Computed values

Calculations on Zr<sub>3</sub>In<sub>2</sub>Zn (P4/mmm, No. 123) with HSE yield a heat of formation of -0.35 eV atom⁻¹.